Calculated properties

Crystal; Symmetry; Functional; Result
rhombohedral BiSiAsO5; R3, no. 146; r2SCAN; V/N 22.3 Å³/atom
Na2CoSiO4; Pc; r²SCAN+U; "density ρ 3.25 g/cm³; energy relative to the most stable decomposition products -13 meV/atom"